rhombohedral Al₅N₄As (space group R3̄m)
functional: PBEsol
lowest optical phonon at the zone centre (negative if imaginary): -106.4 cm⁻¹